Computed values

r²SCAN run on Sc3CoC4 in Immm finished: formation energy per atom = -0.53 eV/atom
r2SCAN+rVV10 run on tetragonal MgAg2SiSe4 in I-4 finished: formation energy per atom = -0.60 eV/atom